Calculated properties

According to r²SCAN, SiO2-Ta2O5-La2O3 glass (molar ratio 85.7:9.1:5.1) (remark: a learned potential made the glass) has a formation energy of -2.985 eV/atom.
According to r²SCAN, Si0.95Y0.05O1.34N0.42 glass (remark: a learned potential made the glass) has a formation energy of -2.422 eV/atom.
At the r2SCAN+D3 level, Se43.2Te28.8Si15Sb13 glass (remark: a learned potential made the glass) shows a formation energy of -0.175 eV/atom.
According to r2SCAN+D3, S74As26 glass (remark: a learned potential made the glass) has a formation energy of -0.011 eV/atom.
According to r²SCAN, amorphous Si69Al31 oxynitride with 24% N (remark: a learned potential made the glass) has a formation energy of -2.440 eV/atom.
According to r²SCAN, Si0.55Ta0.45O1.67N0.37 glass (remark: a learned potential made the glass) has a formation energy of -2.512 eV/atom.
According to r²SCAN, SiO2-Al2O3-Ta2O5 glass (molar ratio 77.3:12.9:9.8) (remark: a learned potential made the glass) has a formation energy of -2.934 eV/atom.
At the r²SCAN level, amorphous Si91Ti9 oxynitride with 29% N (remark: a learned potential made the glass) shows a formation energy of -2.298 eV/atom.
At the r²SCAN level, SiO2-MgO-Ta2O5 glass (molar ratio 51.3:41.7:7) (remark: a learned potential made the glass) shows a formation energy of -2.927 eV/atom.
At the r²SCAN level, amorphous Al59Sc20Si16Sr5 oxide (remark: a learned potential made the glass) shows a formation energy of -3.221 eV/atom.
According to r²SCAN, SiO2-Al2O3-TiO2 glass (molar ratio 86.8:5.8:7.4) (remark: a learned potential made the glass) has a formation energy of -2.932 eV/atom.
According to r2SCAN+D3, Se44Ge22As19Si15 glass (remark: a learned potential made the glass) has a formation energy of -0.150 eV/atom.